DFT results

* (110) CoAl7 surface in P2/m, No. 10, 4.8 Å thick film: DFT (r2SCAN) work function 4.12 eV